Relaxed structures from a DFT study of Co on Al's site in Ga7AlAs8 (F-43m)

They can include metastable forms and reference structures, such as a clean host or a free molecule. Learned potentials proposed many of the starting structures, and made any amorphous part.

A periodic cell (Al7As64CoGa56, charge +2), relaxed in r2SCAN:
128
Lattice="-11.3396 0 11.3396 0 11.3396 11.3396 -11.3396 11.3396 0" pbc="T T T"
Ga -5.666 5.673 0.014
Ga -8.502 8.5 0.005
As -1.418 1.413 1.417
As -4.248 4.249 1.418
As -7.088 7.087 1.421
As -9.924 9.922 1.422
Ga -5.669 2.842 2.841
Ga -8.496 5.666 2.842
Ga -2.838 5.67 2.838
Ga -11.34 8.498 2.843
Ga -5.667 8.501 2.838
Ga -8.501 11.337 2.841
Ga -11.337 14.176 2.838
As -1.418 4.249 4.249
As -4.25 1.419 4.25
As -7.08 4.255 4.259
As -9.917 7.087 4.251
As -4.25 7.087 4.25
As -12.765 9.914 4.255
As -7.087 9.919 4.251
As -9.903 12.775 4.252
Ga -5.67 0.013 5.67
Ga -8.497 2.842 5.671
Ga -2.842 2.842 5.67
Ga -11.322 5.672 5.672
Al -5.669 5.678 5.668
Ga -0.013 5.674 5.666
Ga -14.181 8.486 5.701
Ga -8.498 8.5 5.672
Ga -2.839 8.501 5.668
Al -11.338 11.347 5.686
Ga -5.667 11.324 5.668
Ga -8.484 14.189 5.706
As -7.09 1.418 7.091
As -9.922 4.248 7.092
As -4.259 4.257 7.081
As -12.748 7.082 7.089
As -7.087 7.085 7.088
As -1.422 7.087 7.088
As -15.6 9.925 7.082
As -9.922 9.918 7.079
As -4.251 9.92 7.088
As -7.086 12.743 7.088
As -12.767 12.76 7.082
As -9.937 15.596 7.086
Ga -8.503 -0.001 8.503
Ga -5.669 2.841 8.499
Ga -8.5 5.669 8.502
Ga -2.842 5.666 8.498
Ga -16.988 8.49 8.5
Ga -11.327 8.51 8.516
Ga -5.671 8.501 8.5
Ga -0.005 8.501 8.501
Ga -14.17 11.343 8.51
Ga -8.513 11.322 8.516
Ga -2.841 11.34 8.502
Ga -11.352 14.162 8.511
Ga -8.505 16.974 8.507
As -9.929 1.415 9.928
As -7.091 4.248 9.923
As -12.776 4.253 9.907
As -15.59 7.087 9.93
As -9.918 7.079 9.92
As -4.252 7.088 9.919
As -18.43 9.916 9.918
As -12.755 9.926 9.919
As -7.079 9.917 9.925
As -1.424 9.921 9.923
As -15.598 12.759 9.914
As -9.919 12.761 9.921
As -4.253 12.778 9.901
As -12.761 15.598 9.919
As -7.085 15.595 9.935
As -9.917 18.436 9.916
Al -11.34 5.672 11.339
Ga -5.671 5.672 11.325
Ga -8.514 8.509 11.331
Ga -2.844 8.499 11.341
Al -16.998 11.348 11.342
Ga -11.335 11.339 11.338
Al -5.681 11.348 11.336
Ga -19.844 14.177 11.344
Ga -14.167 14.161 11.325
Ga -2.838 14.175 11.336
Al -11.34 16.99 11.339
Ga -11.343 22.671 11.342
Ga -14.16 8.513 11.35
Ga -8.507 14.162 11.355
As -15.594 15.594 12.745
As -9.909 4.253 12.774
As -12.758 7.08 12.759
As -7.088 7.082 12.753
As -15.6 9.92 12.754
As -9.918 9.926 12.757
As -4.257 9.914 12.766
As -18.429 12.775 12.777
As -12.754 12.762 12.755
As -7.08 12.757 12.767
As -9.918 15.599 12.759
As -12.765 18.432 12.765
Ga -11.347 8.513 14.161
Ga -14.159 11.321 14.159
Ga -8.506 11.342 14.172
Ga -16.977 14.188 14.194
Ga -11.321 14.161 14.168
Ga -19.822 17.024 14.198
Ga -14.172 16.97 14.175
Ga -17.034 19.825 14.186
Ga -14.181 22.674 14.18
As -9.93 7.087 15.591
As -12.756 9.919 15.6
As -7.081 9.923 15.602
As -15.588 12.743 15.588
As -9.912 12.759 15.6
As -12.742 15.594 15.595
As -18.307 15.693 15.712
As -15.661 18.324 15.669
Al -11.343 11.348 16.997
Ga -14.193 14.19 16.975
Co -17.015 17.068 17.006
Ga -19.837 19.829 16.99
As -15.715 15.703 18.298
As -9.919 9.917 18.43
As -12.779 12.777 18.428
As -18.359 18.333 18.361
Ga -17.041 14.194 19.821
Ga -11.344 14.177 19.844
Ga -14.199 17.025 19.821

A periodic cell (Al7As64CoGa56, charge +1, atomic moments summing to 1.2 μB), relaxed in r2SCAN:
128
Lattice="-11.3396 0 11.3396 0 11.3396 11.3396 -11.3396 11.3396 0" pbc="T T T"
As -1.417 1.411 1.419
As -4.246 4.252 1.414
As -7.086 7.092 1.418
As -9.921 9.929 1.417
Ga -5.668 2.839 2.834
Ga -8.499 5.666 2.835
Ga -11.338 8.504 2.838
As -4.248 1.419 4.248
As -1.414 4.252 4.247
As -9.916 7.092 4.248
As -4.247 7.09 4.249
As -7.085 9.926 4.249
As -9.905 12.778 4.249
As -7.08 4.258 4.255
As -12.759 9.917 4.26
Ga -8.499 2.839 5.667
Ga -2.836 2.839 5.668
Ga -11.332 5.674 5.669
Al -5.667 5.679 5.666
Ga -8.499 8.504 5.67
Al -11.333 11.35 5.678
As -7.084 1.418 7.084
As -9.921 4.254 7.086
As -4.255 4.26 7.079
As -12.748 7.082 7.097
As -7.085 7.088 7.086
As -1.416 7.093 7.087
As -15.594 9.917 7.082
As -9.917 9.929 7.079
As -4.248 9.928 7.088
As -12.763 12.758 7.083
As -7.075 12.773 7.083
As -9.933 15.598 7.085
Ga -11.338 2.837 8.503
Ga -5.666 2.84 8.498
Ga -8.501 5.67 8.501
Ga -2.835 5.668 8.499
Ga -11.327 8.507 8.507
Ga -5.669 8.506 8.5
Ga -14.171 11.334 8.506
Ga -8.499 11.341 8.503
Ga -11.345 14.166 8.508
As -9.913 1.414 9.914
As -12.745 4.251 9.928
As -7.085 4.254 9.921
As -15.578 7.083 9.925
As -9.917 7.085 9.918
As -4.247 7.093 9.918
As -18.417 9.914 9.913
As -12.754 9.921 9.922
As -7.079 9.929 9.919
As -1.415 9.927 9.923
As -15.593 12.759 9.913
As -9.92 12.759 9.921
As -4.246 12.774 9.911
As -12.756 15.597 9.921
As -7.082 15.595 9.93
As -9.913 18.436 9.915
Ga -11.335 0.002 11.336
Ga -14.168 2.835 11.336
Ga -8.502 2.838 11.339
Ga -17.005 5.674 11.344
Al -11.338 5.674 11.335
Ga -5.67 5.675 11.333
Ga -19.838 8.507 11.339
Ga -14.17 8.507 11.349
Ga -8.506 8.509 11.327
Ga -2.837 8.506 11.341
Al -17.001 11.349 11.339
Ga -11.337 11.336 11.34
Al -5.672 11.351 11.332
Ga -14.169 14.166 11.331
Ga -8.504 14.167 11.346
Al -11.335 17 11.335
As -9.928 4.254 12.745
As -7.097 7.087 12.746
As -15.591 15.596 12.745
As -12.755 7.085 12.755
As -15.597 9.931 12.756
As -9.922 9.922 12.755
As -4.262 9.921 12.756
As -18.425 12.776 12.766
As -12.756 12.759 12.758
As -7.083 12.757 12.761
As -9.921 15.598 12.755
As -12.756 18.431 12.757
Ga -11.334 2.837 14.17
Ga -14.173 5.67 14.172
Ga -17.004 8.505 14.175
Ga -11.349 8.509 14.17
Ga -19.838 11.345 14.176
Ga -14.175 11.341 14.177
Ga -8.504 11.336 14.172
Ga -17.008 14.211 14.2
Ga -11.329 14.167 14.172
Ga -19.845 16.995 14.17
Ga -14.175 16.994 14.179
Ga -17.011 19.814 14.182
Ga -14.177 22.666 14.176
As -9.928 7.088 15.578
As -12.757 9.931 15.599
As -7.084 9.917 15.591
As -15.594 12.776 15.6
As -9.913 12.759 15.594
As -12.747 15.594 15.594
As -18.382 15.702 15.632
As -15.637 18.367 15.624
Ga -11.343 5.675 17.004
Ga -14.174 8.506 17.006
Ga -17.007 11.34 17.009
Ga -5.668 11.337 17.004
Al -11.34 11.35 17.004
Ga -19.815 14.213 17.011
Ga -14.195 14.211 17.023
Co -17.006 17.03 17.004
Ga -19.827 19.811 17.002
Ga -14.187 19.807 17.018
As -9.915 9.917 18.415
As -12.764 12.774 18.427
As -15.641 15.698 18.376
As -18.385 18.363 18.373
Ga -11.335 8.508 19.838
Ga -14.171 11.346 19.842
Ga -16.992 14.21 19.822
Ga -19.833 16.994 19.837
Ga -14.172 16.984 19.843
Ga -17 19.806 19.826
Ga -19.836 22.667 19.834

A periodic cell (Al7As64CoGa56, charge -1, atomic moments summing to 2.6 μB), relaxed in r2SCAN:
128
Lattice="-11.3396 0 11.3396 0 11.3396 11.3396 -11.3396 11.3396 0" pbc="T T T"
As -1.417 1.415 1.416
As -4.253 4.252 1.417
As -7.088 7.087 1.416
As -9.922 9.92 1.419
As -4.25 1.417 4.25
As -9.92 7.089 4.248
As -7.086 4.254 4.251
As -1.418 4.252 4.252
As -4.254 7.087 4.253
As -12.757 9.922 4.255
As -7.087 9.92 4.25
As -9.919 12.76 4.252
Al -5.669 5.669 5.668
Ga -8.507 8.507 5.671
Al -11.337 11.34 5.661
Ga -14.172 14.171 5.671
As -7.087 1.416 7.086
As -9.921 4.251 7.085
As -4.251 4.254 7.085
As -12.766 7.083 7.078
As -7.084 7.086 7.083
As -1.417 7.087 7.087
As -15.596 9.908 7.079
As -9.927 9.925 7.087
As -4.251 9.92 7.086
As -12.752 12.75 7.085
As -7.084 12.767 7.083
As -9.908 15.594 7.084
Ga -8.504 5.671 8.504
Ga -11.344 8.494 8.496
Ga -5.672 8.506 8.506
Ga -14.184 11.334 8.495
Ga -8.498 11.343 8.497
Ga -17.006 14.172 8.504
Ga -11.335 14.181 8.495
Ga -14.17 17.006 8.506
As -9.923 1.415 9.923
As -12.758 4.253 9.919
As -7.086 4.251 9.92
As -15.596 7.084 9.913
As -9.925 7.084 9.925
As -4.249 7.089 9.92
As -18.424 9.921 9.92
As -12.757 9.922 9.916
As -7.088 9.925 9.926
As -1.419 9.921 9.921
As -15.594 12.752 9.926
As -9.921 12.759 9.919
As -4.252 12.76 9.918
As -12.753 15.59 9.927
As -7.085 15.595 9.907
As -9.919 18.425 9.918
Al -11.34 5.663 11.338
Ga -14.179 8.499 11.332
Ga -8.497 8.494 11.344
Al -17.016 11.339 11.34
Ga -11.338 11.338 11.337
Al -5.663 11.34 11.335
Ga -19.845 14.172 11.342
Ga -14.183 14.181 11.344
Ga -8.496 14.181 11.333
Ga -17.006 17.009 11.342
Al -11.338 17.016 11.337
Ga -14.173 19.844 11.345
Ga -11.339 22.676 11.339
As -9.921 4.253 12.756
As -12.752 7.088 12.751
As -7.079 7.082 12.766
As -15.589 9.926 12.751
As -9.917 9.922 12.757
As -4.256 9.922 12.755
As -18.424 12.759 12.757
As -12.755 12.76 12.754
As -7.086 12.751 12.752
As -15.595 15.598 12.769
As -9.927 15.59 12.751
As -12.757 18.421 12.757
Ga -11.336 2.833 14.171
Ga -14.171 5.672 14.171
Ga -17.006 8.507 14.169
Ga -11.333 8.499 14.178
Ga -19.844 11.343 14.172
Ga -14.178 11.345 14.177
Ga -8.495 11.333 14.184
Ga -17.035 14.195 14.196
Ga -11.344 14.181 14.182
Ga -5.672 14.171 14.171
Ga -19.825 16.985 14.193
Ga -14.199 17.04 14.198
Ga -8.507 17.006 14.169
Ga -16.978 19.82 14.195
Ga -11.346 19.844 14.172
Ga -14.173 22.672 14.172
As -9.914 7.084 15.596
As -12.752 9.926 15.589
As -7.08 9.908 15.595
As -15.594 12.764 15.593
As -9.926 12.752 15.593
As -18.383 15.64 15.63
As -12.769 15.599 15.594
As -15.643 18.378 15.642
Ga -14.17 8.507 17.005
Ga -17.009 11.345 17.008
Al -11.341 11.339 17.015
Ga -19.819 14.197 16.979
Ga -14.196 14.195 17.033
Ga -8.505 14.172 17.005
Ga -22.672 17.008 17.01
Co -17.011 17.003 17.011
Ga -11.342 17.01 17.005
Ga -19.823 19.823 17.035
Ga -14.197 19.82 16.977
Ga -17.008 22.674 17.007
As -9.921 9.922 18.424
As -12.758 12.759 18.423
As -15.631 15.638 18.382
As -18.377 18.385 18.376
Ga -14.172 11.343 19.843
Ga -16.98 14.197 19.818
Ga -11.342 14.172 19.844
Ga -19.819 17.041 19.817
Ga -14.194 16.985 19.823
Ga -22.674 19.846 19.844
Ga -17.036 19.822 19.822
Ga -19.846 22.675 19.845
Ga -14.172 14.173 22.675
Ga -17.011 17.009 22.671
Ga -19.845 19.846 22.673

A periodic cell (Al7As64CoGa56, charge +2), relaxed in r2SCAN:
128
Lattice="-11.3396 0 11.3396 0 11.3396 11.3396 -11.3396 11.3396 0" pbc="T T T"
Ga 0 0.001 0.001
Ga -2.842 2.84 0.003
Ga -5.67 5.67 0.014
Ga -8.5 8.499 0.007
As -1.417 1.417 1.417
As -4.255 4.254 1.425
As -7.086 7.086 1.425
As -9.923 9.927 1.42
Ga -2.841 0.003 2.842
Ga -5.674 2.838 2.841
Ga -0.003 2.84 2.842
Ga -8.501 5.665 2.839
Ga -2.838 5.675 2.839
Ga -11.335 8.498 2.842
Ga -5.663 8.501 2.838
Ga -8.497 11.338 2.844
As -12.767 9.911 4.245
As -9.91 12.77 4.248
As -4.255 1.422 4.256
As -7.085 4.256 4.256
As -1.425 4.253 4.255
As -9.915 7.085 4.255
As -4.256 7.084 4.255
As -7.085 9.914 4.254
Ga -5.67 0.009 5.672
Ga -8.499 2.837 5.666
Ga -2.839 2.838 5.676
Ga -11.326 5.669 5.671
Al -5.669 5.67 5.67
Ga -0.014 5.669 5.671
Ga -14.182 8.493 5.695
Ga -8.501 8.501 5.676
Ga -2.838 8.501 5.663
Al -11.339 11.339 5.676
Ga -5.67 11.326 5.669
Ga -8.494 14.185 5.699
As -7.086 1.422 7.087
As -9.914 4.253 7.086
As -4.255 4.255 7.085
As -12.746 7.088 7.084
As -7.084 7.084 7.083
As -1.425 7.086 7.086
As -15.595 9.925 7.086
As -9.923 9.924 7.083
As -4.255 9.914 7.084
As -7.086 12.749 7.085
As -12.756 12.755 7.082
As -9.928 15.596 7.088
Ga -8.501 0.005 8.501
Ga -11.338 2.842 8.498
Ga -5.664 2.838 8.5
Ga -14.181 5.702 8.498
Ga -8.5 5.675 8.501
Ga -2.839 5.664 8.501
Ga -16.988 8.493 8.496
Ga -11.328 8.513 8.515
Ga -5.675 8.5 8.501
Ga -0.008 8.499 8.5
Ga -14.166 11.346 8.512
Ga -8.513 11.327 8.514
Ga -2.844 11.338 8.496
Ga -11.35 14.165 8.513
Ga -5.7 14.185 8.494
Ga -8.495 16.987 8.495
As -9.925 1.42 9.924
As -12.768 4.246 9.913
As -7.086 4.252 9.916
As -15.598 7.086 9.93
As -9.921 7.083 9.924
As -4.255 7.084 9.916
As -18.437 9.915 9.916
As -12.756 9.921 9.923
As -7.082 9.922 9.923
As -1.42 9.928 9.923
As -15.596 12.756 9.923
As -9.921 12.758 9.92
As -4.248 12.77 9.91
As -12.756 15.598 9.923
As -7.087 15.597 9.929
As -9.914 18.435 9.914
Ga -8.499 2.841 11.338
Al -11.34 5.679 11.339
Ga -5.67 5.668 11.327
Ga -14.166 8.511 11.348
Ga -8.512 8.512 11.331
Ga -2.841 8.497 11.335
Al -17.001 11.341 11.341
Ga -11.335 11.337 11.337
Al -5.676 11.339 11.34
Ga -14.163 14.162 11.329
Ga -8.512 14.164 11.35
Al -11.341 17.002 11.341
As -7.083 7.086 12.75
As -9.914 4.245 12.767
As -12.757 7.084 12.757
As -15.595 9.923 12.755
As -9.922 9.92 12.758
As -4.243 9.912 12.767
As -18.431 12.771 12.772
As -12.755 12.753 12.756
As -7.081 12.756 12.757
As -15.591 15.594 12.751
As -9.922 15.598 12.756
As -12.77 18.433 12.771
Ga -8.498 5.699 14.182
Ga -11.347 8.51 14.168
Ga -5.693 8.494 14.184
Ga -14.164 11.327 14.164
Ga -8.51 11.345 14.167
Ga -16.98 14.187 14.188
Ga -11.326 14.161 14.163
Ga -14.185 16.983 14.188
As -9.93 7.085 15.599
As -12.755 9.923 15.595
As -7.085 9.926 15.597
As -15.593 12.749 15.593
As -9.921 12.755 15.597
As -12.747 15.594 15.591
As -18.336 15.694 15.688
As -15.691 18.331 15.692
Ga -8.496 8.493 16.989
Al -11.341 11.342 17
Ga -14.188 14.188 16.978
Co -17.008 17.004 17.009
As -15.688 15.694 18.336
As -18.328 18.327 18.329
As -9.916 9.915 18.437
As -12.772 12.772 18.43

A periodic cell (Al7As64CoGa56, charge -2, atomic moments summing to 1.8 μB), relaxed in r2SCAN:
128
Lattice="-11.3396 0 11.3396 0 11.3396 11.3396 -11.3396 11.3396 0" pbc="T T T"
As -1.413 1.419 1.418
As -4.253 4.255 1.41
As -7.089 7.089 1.407
As -9.916 9.921 1.419
Ga -5.665 2.832 2.833
Ga -8.508 5.675 2.831
Ga -2.832 5.667 2.834
Ga -5.675 8.507 2.833
As -9.932 7.092 4.248
As -4.249 1.41 4.25
As -7.088 4.254 4.251
As -1.408 4.253 4.252
As -4.254 7.087 4.254
As -12.762 9.92 4.261
As -7.089 9.933 4.25
As -9.916 12.767 4.263
Ga -8.507 2.833 5.672
Ga -2.831 2.833 5.665
Al -5.669 5.668 5.669
Ga -8.507 8.508 5.665
Ga -2.831 8.506 5.674
Al -11.338 11.342 5.658
As -7.086 1.41 7.084
As -9.929 4.257 7.083
As -4.25 4.253 7.087
As -12.779 7.091 7.08
As -7.085 7.088 7.084
As -1.406 7.087 7.087
As -15.594 9.902 7.078
As -9.922 9.928 7.084
As -4.253 9.931 7.086
As -12.753 12.755 7.084
As -7.088 12.782 7.079
As -9.898 15.596 7.081
Ga -5.673 2.833 8.505
Ga -8.506 5.668 8.505
Ga -2.831 5.675 8.507
Ga -11.349 8.497 8.49
Ga -5.664 8.506 8.506
Ga -14.189 11.332 8.488
Ga -8.495 11.353 8.493
Ga -11.33 14.189 8.489
As -9.919 1.417 9.922
As -12.747 4.258 9.929
As -7.086 4.255 9.928
As -15.596 7.091 9.901
As -9.926 7.087 9.92
As -4.249 7.09 9.931
As -18.415 9.918 9.912
As -12.761 9.924 9.915
As -7.086 9.926 9.917
As -1.414 9.922 9.92
As -4.253 12.748 9.933
As -15.593 12.756 9.922
As -9.927 12.76 9.919
As -12.754 15.594 9.923
As -7.09 15.599 9.9
As -9.914 18.418 9.912
Ga -14.167 2.833 11.332
Al -11.336 5.664 11.341
Ga -14.186 8.498 11.33
Ga -8.494 8.497 11.341
Ga -22.675 11.339 11.34
Al -17.017 11.339 11.336
Ga -11.34 11.336 11.341
Al -5.665 11.339 11.339
Ga -19.848 14.172 11.349
Ga -14.189 14.19 11.347
Ga -8.496 14.185 11.328
Al -11.336 17.02 11.334
Ga -14.166 19.853 11.35
Ga -17.009 17.014 11.359
As -4.256 9.93 12.749
As -9.922 4.261 12.752
As -12.758 7.086 12.753
As -7.089 7.091 12.77
As -15.595 9.926 12.757
As -9.919 9.92 12.759
As -18.414 12.763 12.757
As -12.76 12.763 12.754
As -7.085 12.76 12.752
As -15.595 15.599 12.778
As -9.924 15.595 12.753
As -12.758 18.418 12.756
Ga -11.336 8.496 14.183
Ga -8.494 11.337 14.182
Ga -19.847 11.359 14.169
Ga -14.185 11.352 14.183
Ga -22.665 14.173 14.168
Ga -17.069 14.232 14.218
Ga -11.35 14.187 14.183
Ga -19.812 16.967 14.203
Ga -14.227 17.074 14.217
Ga -16.963 19.819 14.197
Ga -11.354 19.853 14.166
Ga -14.167 22.67 14.165
As -9.906 7.091 15.586
As -12.759 9.926 15.593
As -7.088 9.907 15.586
As -15.599 12.782 15.588
As -9.925 12.758 15.591
As -12.78 15.601 15.586
As -18.345 15.715 15.666
As -15.709 18.356 15.661
Ga -19.792 14.235 16.946
Ga -14.228 19.798 16.946
Al -11.335 11.336 17.014
Ga -17.009 11.363 17.008
Ga -14.184 14.187 17.044
Ga -22.654 17.012 17.005
Ga -11.362 17.012 17.005
Ga -17.01 22.658 17.003
Co -16.926 16.94 17.078
Ga -19.812 19.815 17.051
As -18.347 18.353 18.307
As -9.922 9.927 18.419
As -12.743 12.748 18.422
As -15.59 15.587 18.429
Ga -14.167 11.348 19.847
Ga -16.973 14.186 19.834
Ga -11.344 14.172 19.847
Ga -14.188 16.974 19.829
Ga -19.793 17.069 19.785
Ga -17.065 19.798 19.786
Ga -22.664 19.851 19.846
Ga -19.848 22.67 19.847
Ga -17.009 17.01 22.657
Ga -19.847 19.851 22.662

A periodic cell (Al3As32CoGa28, charge +2), relaxed in HSE06:
64
Lattice="0 11.3396 0 -11.3396 0 0 0 0 11.3396" pbc="T T T"
Al -0.007 5.69 0.007
Ga -2.822 8.513 0.014
Al -5.645 11.329 0.007
As -7.088 1.43 1.416
As -1.417 1.411 1.414
As -9.906 4.248 1.417
As -4.248 4.255 1.398
As -7.081 7.088 1.4
As -1.448 7.074 1.447
As -9.924 9.919 1.413
As -4.261 9.887 1.447
Ga -8.508 0.011 2.819
Ga -11.324 2.827 2.82
Ga -5.617 2.837 2.821
Ga -8.499 5.719 2.822
Ga -0.014 8.511 2.823
Ga -2.824 11.321 2.824
Ga -2.869 5.634 2.869
Ga -5.702 8.468 2.87
As -4.249 1.404 4.249
As -1.398 4.254 4.246
As -9.933 7.087 4.249
As -7.083 9.938 4.247
As -9.904 1.43 4.255
As -6.999 4.336 4.293
As -1.448 9.887 4.261
As -4.411 6.925 4.413
Ga -2.825 2.842 5.617
Ga -8.494 8.51 5.617
Al -0.007 11.33 5.644
Ga -5.67 0.007 5.671
Ga -8.482 2.854 5.683
Co -5.729 5.607 5.715
Ga -11.328 5.665 5.671
Ga -2.867 8.47 5.704
As -4.303 4.35 6.99
As -6.985 7.032 6.991
As -7.081 1.422 7.08
As -1.419 1.431 7.084
As -9.913 4.255 7.081
As -1.398 7.09 7.082
As -9.905 9.917 7.083
As -4.247 9.937 7.084
Ga -8.499 0.008 8.499
Ga -2.821 0.015 8.509
Ga -11.328 2.837 8.5
Ga -5.684 2.857 8.479
Ga -8.478 5.653 8.48
Ga -2.822 5.72 8.497
Ga -11.32 8.515 8.508
Ga -5.616 8.513 8.498
As -9.923 1.413 9.918
As -4.259 1.433 9.904
As -7.081 4.255 9.914
As -1.419 4.25 9.906
As -9.904 7.077 9.905
As -4.248 7.087 9.932
As -7.085 9.918 9.906
As -1.415 9.92 9.921
Ga -11.334 0.002 11.334
Ga -8.502 2.835 11.323
Ga -2.822 2.829 11.325
Ga -5.671 5.666 11.328
Ga -8.506 8.514 11.324

A periodic cell (Al3As32CoGa28, charge +2, net moment 2 μB), relaxed in HSE06:
64
Lattice="0 11.3396 0 -11.3396 0 0 0 0 11.3396" pbc="T T T"
Ga -5.661 5.675 0.001
Al 0 5.677 0.003
Al -5.659 11.335 0.003
As -7.091 1.416 1.414
As -1.417 1.412 1.413
As -9.92 4.245 1.414
As -4.25 4.253 1.418
As -7.083 7.086 1.418
As -1.416 7.087 1.41
As -9.923 9.918 1.413
As -4.249 9.919 1.41
Ga -8.493 0.008 2.836
Ga -2.826 0.004 2.83
Ga -11.328 2.842 2.836
Ga -5.662 2.853 2.839
Ga -8.483 5.674 2.839
Ga -2.836 5.712 2.845
Ga -11.331 8.51 2.83
Ga -5.624 8.499 2.845
As -4.26 1.411 4.249
As -1.425 4.255 4.243
As -9.924 7.075 4.249
As -7.081 9.91 4.243
As -1.417 9.919 4.242
As -9.928 1.408 4.253
As -7.072 4.264 4.278
As -4.297 7.039 4.287
Ga -2.839 8.496 5.632
Ga -5.663 0.005 5.675
Ga -8.489 2.847 5.659
Ga -2.842 2.855 5.657
Ga -11.331 5.673 5.675
Co -5.675 5.661 5.68
Ga -8.481 8.494 5.657
Al 0.001 11.336 5.66
As -7.091 1.415 7.083
As -1.424 1.417 7.084
As -9.921 4.245 7.083
As -4.283 4.261 7.076
As -7.074 7.053 7.076
As -1.427 7.085 7.072
As -9.919 9.911 7.084
As -4.251 9.908 7.072
Ga -8.493 0.002 8.497
Ga -2.83 0.004 8.497
Ga -11.334 2.842 8.497
Ga -5.649 2.842 8.503
Ga -8.494 5.687 8.503
Ga -2.837 5.676 8.489
Ga -11.332 8.506 8.497
Ga -5.659 8.499 8.488
As -9.924 1.412 9.912
As -4.255 1.404 9.923
As -7.092 4.244 9.915
As -1.42 4.245 9.915
As -9.932 7.08 9.923
As -4.257 7.079 9.919
As -7.091 9.916 9.915
As -1.418 9.918 9.916
Ga -11.327 0.009 11.333
Ga -8.497 2.839 11.337
Ga -2.827 2.841 11.335
Ga -8.494 8.509 11.335
Ga -2.825 8.511 11.337

A periodic cell (Al3As32CoGa28, charge +1, net moment 1 μB), relaxed in HSE06:
64
Lattice="0 11.3396 0 -11.3396 0 0 0 0 11.3396" pbc="T T T"
Al -0.003 5.678 0.003
Ga -2.823 8.513 0.003
Al -5.658 11.333 0.002
As -7.085 1.42 1.417
As -1.417 1.421 1.416
As -9.914 4.251 1.416
As -4.246 4.258 1.419
As -7.075 7.09 1.417
As -1.417 7.083 1.416
As -9.915 9.922 1.415
As -4.255 9.918 1.415
Ga -8.497 0.008 2.834
Ga -11.329 2.84 2.833
Ga -5.654 2.85 2.841
Ga -8.486 5.683 2.839
Ga -2.848 5.701 2.847
Ga -5.634 8.487 2.848
Ga -0.003 8.512 2.823
Ga -2.824 11.33 2.823
As -4.248 1.407 4.247
As -1.42 4.258 4.245
As -9.927 7.089 4.249
As -7.075 9.917 4.244
As -9.926 1.411 4.256
As -7.076 4.262 4.277
As -4.298 7.036 4.296
As -1.416 9.918 4.253
Ga -2.849 8.487 5.633
Ga -5.669 0.002 5.67
Ga -8.496 2.84 5.657
Ga -2.843 2.852 5.653
Ga -11.334 5.666 5.669
Co -5.684 5.652 5.681
Ga -8.482 8.495 5.653
Al -0.002 11.332 5.657
As -7.086 1.419 7.085
As -1.418 1.42 7.082
As -9.918 4.249 7.085
As -4.28 4.264 7.076
As -7.074 7.055 7.075
As -1.42 7.09 7.075
As -9.916 9.916 7.084
As -4.245 9.917 7.075
Ga -2.834 0.009 8.496
Ga -11.336 2.839 8.496
Ga -5.658 2.84 8.497
Ga -8.496 5.677 8.497
Ga -2.84 5.684 8.486
Ga -11.329 8.501 8.497
Ga -5.654 8.497 8.484
Ga -8.495 11.338 8.495
As -9.921 1.412 9.918
As -4.258 1.411 9.925
As -7.086 4.249 9.918
As -1.417 4.252 9.914
As -9.925 7.077 9.924
As -4.249 7.09 9.927
As -7.085 9.916 9.916
As -1.416 9.921 9.912
Ga -11.335 0.002 11.334
Ga -8.497 2.838 11.334
Ga -2.833 2.84 11.329
Ga -5.668 5.666 11.333
Ga -8.498 8.501 11.33

A periodic cell (Al3As32CoGa28, charge -1, net moment 3 μB), relaxed in HSE06:
64
Lattice="0 11.3396 0 -11.3396 0 0 0 0 11.3396" pbc="T T T"
Al -0.004 5.668 0.001
Al -5.669 11.332 0.001
As -7.085 1.414 1.406
As -1.416 1.421 1.416
As -9.921 4.25 1.405
As -4.248 4.252 1.422
As -7.084 7.087 1.423
As -1.414 7.086 1.413
As -9.915 9.92 1.415
As -4.25 9.922 1.413
Ga -8.498 0.002 2.835
Ga -2.835 0 2.834
Ga -11.333 2.838 2.836
Ga -5.691 2.848 2.841
Ga -8.489 5.645 2.842
Ga -11.335 8.501 2.834
Ga -2.852 5.699 2.85
Ga -5.637 8.484 2.851
As -4.25 1.426 4.248
As -1.423 4.252 4.247
As -9.91 7.087 4.248
As -7.084 9.913 4.247
As -1.414 9.922 4.249
As -9.93 1.404 4.255
As -7.062 4.274 4.269
As -4.288 7.048 4.289
Ga -8.491 2.846 5.632
Ga -2.85 8.485 5.638
Ga -2.843 2.847 5.689
Ga -11.336 5.669 5.664
Co -5.682 5.653 5.682
Ga -8.488 8.494 5.689
Ga -5.667 11.338 5.664
Al -0.004 11.332 5.67
As -7.078 1.43 7.077
As -1.408 1.416 7.086
As -9.906 4.259 7.078
As -4.268 4.274 7.061
As -7.061 7.068 7.06
As -1.421 7.085 7.082
As -9.92 9.928 7.086
As -4.25 9.914 7.083
Ga -8.493 0.01 8.492
Ga -2.835 0 8.497
Ga -11.326 2.842 8.492
Ga -5.633 2.846 8.489
Ga -2.843 5.646 8.488
Ga -8.489 5.704 8.489
Ga -11.335 8.5 8.496
Ga -5.69 8.493 8.488
As -9.918 1.417 9.919
As -4.254 1.405 9.928
As -1.407 4.25 9.919
As -7.078 4.258 9.905
As -9.931 7.082 9.928
As -4.251 7.086 9.911
As -7.087 9.929 9.919
As -1.414 9.921 9.916
Ga -11.337 0 11.338
Ga -8.493 2.843 11.326
Ga -2.836 2.837 11.332
Ga -5.667 5.669 11.337
Ga -8.498 8.499 11.333
Ga -2.835 8.501 11.335
